Calculated properties

r2SCAN run on N at the Σ5 (001) twist grain boundary in fcc Cu, interstitial, 1.56 solute atoms per nm² finished: d_min(N-Cu) = 1.98 Å, Bader charge of the N solute = -1.21 e, additional expansion perpendicular to the boundary plane vs. the clean boundary = 0.08 Å